First-principles data

Within SevenNet-l3i5 (machine-learned potential), La2MnIr4As3 (P-4m2, tetragonal) (remark: not the ground state; without LO-TO splitting) is found to have a highest optical phonon frequency at Γ of 259 1/cm. Pd5Ni4 (Immm, orthorhombic) was studied in MEAM (force field) (remark: without LO-TO splitting), where its highest optical phonon frequency at Γ equals 228 1/cm. Ni5CuAl4 (P4/mmm, tetragonal) was studied in BEEF-vdW (remark: without LO-TO splitting), where its highest optical phonon frequency at Γ equals 347 1/cm. NaAlTe2 (I-42d, tetragonal) was studied in DFT (r2SCAN) (remark: without LO-TO splitting), where its highest optical phonon frequency at Γ equals 331 1/cm. Within SevenNet-0 (machine-learned potential), Fe7Pd (I4/mmm) (remark: without LO-TO splitting) is found to have a highest optical phonon frequency at Γ of 243 1/cm. Zr8C4O (P-4m2, tetragonal) was studied in SevenNet-0 (machine-learned potential) (remark: without LO-TO splitting), where its highest optical phonon frequency at Γ equals 575 1/cm. Within MACE-MPA-0 (machine-learned potential), BaAuNiF6 (C2, monoclinic) (remark: without LO-TO splitting) is found to have a highest optical phonon frequency at Γ of 403 1/cm. K2ScH5 (P4/mmm, tetragonal) was studied in DFT-PBEsol (remark: without LO-TO splitting), where its highest optical phonon frequency at Γ equals 1657 1/cm. Within PET-OMat-S (machine-learned potential), Mg3Pb3Se5Te (P3m1) (remark: without LO-TO splitting) is found to have a highest optical phonon frequency at Γ of 271 1/cm. Within PET-OMAD-S (machine-learned potential), RuPt (P4/mmm, tetragonal) (+3.38% shear strain between [001] and [100]) (remark: without LO-TO splitting) is found to have a highest optical phonon frequency at Γ of 215 1/cm. Within MACE-MPA-0 (machine-learned potential), MgInMnCl6 (P312, trigonal) (remark: without LO-TO splitting) is found to have a highest optical phonon frequency at Γ of 236 1/cm. Ga2Si4O11 (P-1, triclinic) was studied in MACE-MPA-0+D3(BJ) (machine-learned potential) (remark: without LO-TO splitting), where its highest optical phonon frequency at Γ equals 1073 1/cm. HgInPS (R3m) was studied in DFT-PBEsol (remark: without LO-TO splitting), where its highest optical phonon frequency at Γ equals 322 1/cm. In4NP2Sb (Pmm2) was studied in PET-MAD-S 1.6 (machine-learned potential) (remark: without LO-TO splitting), where its highest optical phonon frequency at Γ equals 403 1/cm. Within MACE-MPA-0 (machine-learned potential), SrAg3 (P63/mmc) (remark: without LO-TO splitting) is found to have a highest optical phonon frequency at Γ of 132 1/cm. Ti8Cr (I4/mmm, tetragonal) was studied in DFT-PBEsol (remark: without LO-TO splitting), where its highest optical phonon frequency at Γ equals 255 1/cm.